* NbF4(a) → NbF3(a) + F(a) on the Si-terminated (10-12) face of NbSi2: rev-vdW-DF2 (remark: the surface itself rearranges) niobium-fluorine distance in the activated complex (bond being broken) 3.55 Å, ν‡ (magnitude of the imaginary frequency, fixed slab) 106 1/cm, net Bader charge of the adsorbate at the transition state -0.82 e, zero-point vibrational energy correction to the forward reaction barrier -0.02 eV